Calculated properties

crystal & space group & case & theory & remark & result \\
\hline
Cu8 Pd1 (100) & I4/mmm & 7.6 Å film & DFT-HSE06 & - & DOS near EF (about ±0.2 eV) 0.250 states/eV per atom \\
Zr3TaSe7Te & Cm & sheet, 1 layer & r2SCAN+rVV10 & - & DOS near EF (about ±0.2 eV) 0.330 states/eV per atom \\
C1 Te2 Y4 (110) & C2/m & 10.9 Å film & vdW-DF-cx & - & DOS near EF (about ±0.2 eV) 0.658 states/eV per atom \\
Zr2TiGa2 & P4/mbm & (100) surface, 10.5 Å film & DFT-r2SCAN & - & DOS near EF (about ±0.2 eV) 0.610 states/eV per atom; degree of spin polarisation around EF 15.13 %; maximum atom-resolved spin moment 1.276 μ_B \\
Pd2 Sc1 Y1 (110) & Fm3̄m & 4.8 Å film & DFT-r2SCAN & - & DOS near EF (about ±0.2 eV) 0.768 states/eV per atom \\
Al3 Cu1 Pt1 (112̄0) & P3m1 & 8.4 Å film & AM05 & - & DOS near EF (about ±0.2 eV) 0.284 states/eV per atom \\
Ca1 Sc1 Se2 & P4/mmm & - & OFR2 & - & DOS near EF (about ±0.2 eV) 0.439 states/eV per atom; mean Fermi velocity ⟨vF⟩ 5.358 10⁵ m/s \\
Zn2In3 & P4/mbm & (100) surface, 3.6 Å film & DFT (LDA) & doubtful & DOS near EF (about ±0.2 eV) 0.639 states/eV per atom \\
Al1 Co2 Ir1 & - & (110) film, about 7 Å thick & DFT-HSE06 & - & DOS near EF (about ±0.2 eV) 0.293 states/eV per atom; degree of spin polarisation around EF 6.05 %; maximum atom-resolved spin moment 1.845 μ_B \\
Ni2In2Bi & P3m1 & - & DFT-r2SCAN & - & DOS near EF (about ±0.2 eV) 0.504 states/eV per atom \\
TiNb3C3 & R3m & (11-20) surface, 6.2 Å film & HSEsol & doubtful: the k-mesh, or the interpolation on it, may be too coarse & DOS near EF (about ±0.2 eV) 0.404 states/eV per atom \\
Bi1 Cs2 F6 (111) & Fm3̄m & 10.7 Å film & DFT (LDA) & doubtful: the average over energy may be far from the value at the Fermi level itself, and can even change the other way & DOS near EF (about ±0.2 eV) 0.546 states/eV per atom \\
Bi1 Cs1 N1 & C2/m & - & DFT-HSE06 & - & DOS near EF (about ±0.2 eV) 0.422 states/eV per atom \\
Bi1 Hf1 Mg1 (100) & P4/nmm & 8.7 Å film & DFT-r2SCAN & - & DOS near EF (about ±0.2 eV) 0.354 states/eV per atom \\
Ag3 In1 (001) & Pmmn & 15.3 Å film & DFT-r2SCAN & - & DOS near EF (about ±0.2 eV) 0.262 states/eV per atom \\
S1 Sb1 Sc2 (112̄0) & R3m & 7.4 Å film & DFT-PBEsol & - & DOS near EF (about ±0.2 eV) 0.529 states/eV per atom \\
La1 N3 Nb1 Zr1 (100) & P2₁/m & 11.2 Å film & DFT-PBEsol & - & DOS near EF (about ±0.2 eV) 0.401 states/eV per atom \\
Al1 Cu3 (112̄0) & P3m1 & 6.6 Å film & rev-vdW-DF2 & - & DOS near EF (about ±0.2 eV) 0.243 states/eV per atom \\
MgRhPdZn & F-43m & (110) surface, 4.3 Å film & DFT-r2SCAN & - & DOS near EF (about ±0.2 eV) 0.507 states/eV per atom \\
Ag3 Au4 Pd1 & - & (100) film, about 10 Å thick ({110} on the underlying tetragonal axes) & HISS & - & DOS near EF (about ±0.2 eV) 0.180 states/eV per atom \\
Cu2 In1 Mg1 (110) & Fm3̄m & 6.6 Å film & r2SCAN+SOC & doubtful & DOS near EF (about ±0.2 eV) 0.397 states/eV per atom \\
Zr3Mn3Ge2Si & P-62m & (10-10) surface, 5.7 Å film & DFT-HSE06 & - & DOS near EF (about ±0.2 eV) 0.527 states/eV per atom; degree of spin polarisation around EF -27.19 %; maximum atom-resolved spin moment 3.812 μ_B \\
Ge1 Ta1 Y1 (100) & P4/nmm & 8.0 Å film & r2SCAN+SOC & - & DOS near EF (about ±0.2 eV) 0.702 states/eV per atom \\
Al1 Ta1 Y1 (100) & P4/nmm & 8.1 Å film & DFT-PBEsol & - & DOS near EF (about ±0.2 eV) 1.070 states/eV per atom \\
Bi4 Te1 Y5 (110) & I4/m & 13.9 Å film & GAM & - & DOS near EF (about ±0.2 eV) 0.270 states/eV per atom \\
Pt1 Si2 (010) & Pnnm & 12.0 Å film & DFT-PBEsol & - & DOS near EF (about ±0.2 eV) 0.436 states/eV per atom \\
Al1 La1 Zn3 (100) & I4mm & 8.6 Å film & DFT-r2SCAN & - & DOS near EF (about ±0.2 eV) 0.524 states/eV per atom \\
Pd1 Ta3 (100) & Cmmm & 8.6 Å film & DFT-r2SCAN & - & DOS near EF (about ±0.2 eV) 0.969 states/eV per atom \\
Cu2 Ni5 Ti1 (100) & I4/mmm & 5.4 Å film & DFT-HSE06 & - & DOS near EF (about ±0.2 eV) 0.382 states/eV per atom \\
SrMg2Pt & Cmcm & (001) surface, 4.1 Å film & DFT-r2SCAN & - & DOS near EF (about ±0.2 eV) 0.448 states/eV per atom \\
RuNi2Cu2 & R-3m & (10-11) surface, 6.6 Å film & DFT-HSE06 & - & DOS near EF (about ±0.2 eV) 0.601 states/eV per atom \\
NiSn & P63/mmc & (10-10) surface, 13.6 Å film & vdW-DF2 & - & DOS near EF (about ±0.2 eV) 0.577 states/eV per atom \\